Simulation summary

Sb3PS2Se4 (Cm, #8) | rVV10 (remark: doubtful: the cell and its end members may not have kept one structure) | ΔH_mix relative to P2SSe2 (C2/m) and Sb2SSe2 (C2/m) 22.90 meV/atom